Computed values

compound	space group	method	remark	V/N [Å³/atom]
Cu5W	P-62m	EAM (force field)	-	12.4
BiTi2AlO6	I4mm	GGA-PBEsol	doubtful	13.1